DFT results

Br_Al in IrAl(110) (Al/Ir-terminated, site depth 2.2 Å) was studied in rev-vdW-DF2, where its signed vertical distance of Br above the clean slab's top atoms equals -1.91 Å, its Br offset from the lattice site equals 0.33 Å, its d_min(Br–Ir) equals 2.41 Å, its Bader charge on Br equals -0.02 e and its maximum host-atom displacement equals 0.18 Å. substitutional Br at a lattice site 2.3 Å below the stepped Ru(10-15) surface was studied in rev-vdW-DF2 (remark: metastable, as the impurity lies over 1 eV lower away from the site), where its signed vertical distance of Br above the clean slab's top atoms equals -1.69 Å, its Br offset from the lattice site equals 0.69 Å, its d_min(Br–Ru) equals 2.40 Å, its Bader charge on Br equals -0.18 e and its maximum host-atom displacement equals 0.34 Å. Br in place of one Al atom 2.5 Å below the Al/Sc-terminated Al3Sc(111) surface was studied in rev-vdW-DF2 (remark: metastable, as the impurity lies over 1 eV lower away from the site), where its signed vertical distance of Br above the clean slab's top atoms equals -2.27 Å, its Br offset from the lattice site equals 0.36 Å, its d_min(Br–Sc) equals 2.68 Å, its d_min(Br–Al) equals 2.88 Å, its Bader charge on Br equals -0.96 e and its maximum host-atom displacement equals 0.37 Å. one bromine atom incorporated on the silicon sublattice in the outermost plane of the silicon-terminated (111) face of NiSi2 (Br moves off-site on relaxation) was studied in rev-vdW-DF2 (remark: metastable, as the impurity lies lower away from the site), where its signed vertical distance of Br above the clean slab's top atoms equals 1.04 Å, its Br offset from the lattice site equals 1.16 Å, its d_min(Br–Ni) equals 2.59 Å, its d_min(Br–Si) equals 3.08 Å, its Bader charge on Br equals -0.40 e and its maximum host-atom displacement equals 0.14 Å. Within rev-vdW-DF2, Br_Co in CoSi(100) (Co/Si-terminated, site depth 3.0 Å) (remark: metastable, as a structure with a displaced host atom lies over 1 eV lower) is found to have a signed vertical distance of Br above the clean slab's top atoms of -2.45 Å, a Br offset from the lattice site of 0.75 Å, a d_min(Br–Co) of 2.33 Å, a d_min(Br–Si) of 2.43 Å, a Bader charge on Br of -0.54 e and a maximum host-atom displacement of 0.92 Å. Within rev-vdW-DF2, Br_Si in NiSi(111) (Ni/Si-terminated, site depth 4.9 Å) (crystal axes b, a, c in order of increasing length) is found to have a signed vertical distance of Br above the clean slab's top atoms of -4.89 Å, a Br offset from the lattice site of 0.10 Å, a d_min(Br–Ni) of 2.36 Å, a d_min(Br–Si) of 2.87 Å, a Bader charge on Br of -0.30 e and a maximum host-atom displacement of 0.24 Å. Within rev-vdW-DF2, one bromine atom incorporated on the silicon sublattice in the outermost plane of the silicon-terminated (011) face of PtSi (b < a < c setting, Br relaxes off-site) (remark: metastable, as the impurity lies lower away from the site) is found to have a signed vertical distance of Br above the clean slab's top atoms of 1.22 Å, a Br offset from the lattice site of 2.14 Å, a d_min(Br–Pt) of 2.59 Å, a Bader charge on Br of -0.32 e and a maximum host-atom displacement of 0.29 Å. Br in place of one Mo atom 4.4 Å below the Mo(110) surface was studied in rev-vdW-DF2, where its signed vertical distance of Br above the clean slab's top atoms equals -4.54 Å, its Br offset from the lattice site equals 0.17 Å, its d_min(Br–Mo) equals 2.61 Å, its Bader charge on Br equals -0.62 e and its maximum host-atom displacement equals 0.08 Å. Within rev-vdW-DF2, one bromine atom incorporated on the silicon sublattice in the outermost plane of the silicon-terminated (021) face of ZrSi2 (axes c < a < b, Br relaxes off the site) is found to have a signed vertical distance of Br above the clean slab's top atoms of 1.05 Å, a Br offset from the lattice site of 1.95 Å, a d_min(Br–Zr) of 2.76 Å, a Bader charge on Br of -0.62 e and a maximum host-atom displacement of 0.20 Å. Br in place of one Rh atom 4.5 Å below the stepped Rh(211) surface was studied in rev-vdW-DF2, where its signed vertical distance of Br above the clean slab's top atoms equals -4.63 Å, its Br offset from the lattice site equals 0.08 Å, its d_min(Br–Rh) equals 2.66 Å, its Bader charge on Br equals -0.10 e and its maximum host-atom displacement equals 0.09 Å. Ti(0001) with one Ti atom 4.5 Å below the surface replaced by Br was studied in rev-vdW-DF2 (remark: magnetic, but relaxed without spin), where its signed vertical distance of Br above the clean slab's top atoms equals -4.44 Å, its Br offset from the lattice site equals 0.09 Å, its d_min(Br–Ti) equals 2.90 Å, its Bader charge on Br equals -1.05 e and its maximum host-atom displacement equals 0.11 Å. Within rev-vdW-DF2, Cu(111) with one Cu atom 2.1 Å below the surface replaced by Br is found to have a signed vertical distance of Br above the clean slab's top atoms of -2.00 Å, a Br offset from the lattice site of 0.06 Å, a d_min(Br–Cu) of 2.61 Å, a Bader charge on Br of -0.38 e and a maximum host-atom displacement of 0.29 Å. Br_Ti in C49-TiSi2(021) (Si termination, site depth 4.5 Å) (axes a < c < b, Br relaxes off the site) was studied in rev-vdW-DF2 (remark: the real surface would probably be partly covered by its own adatoms; metastable, as a structure with a displaced host atom lies over 1 eV lower), where its signed vertical distance of Br above the clean slab's top atoms equals -3.28 Å, its Br offset from the lattice site equals 1.38 Å, its d_min(Br–Si) equals 2.46 Å, its d_min(Br–Ti) equals 2.59 Å, its Bader charge on Br equals -0.65 e and its maximum host-atom displacement equals 1.18 Å. Within rev-vdW-DF2, Br replacing one Si atom at a depth of 0.6 Å in Ni-terminated δ-Ni2Si(100) (b < a < c setting, Br relaxes off-site) is found to have a signed vertical distance of Br above the clean slab's top atoms of 0.87 Å, a Br offset from the lattice site of 1.48 Å, a d_min(Br–Ni) of 2.41 Å, a Bader charge on Br of -0.37 e and a maximum host-atom displacement of 0.19 Å.